Computed values

crystal, symmetry, method, result
FeB₂ (iron diboride), Pmmn, LDA, density of states within about 0.4 eV of the Fermi level 0.358 states/eV per atom
Al₃GaSb₃P, R3m, optB88-vdW, volume 27.6 Å³ per atom
NaRa₂O₆I, Fm-3m, LDA, theoretical smallest direct gap 2.225 eV
CrPd₂Ni₃P₃, Amm2, HSE06, theoretical band gap 0.00 eV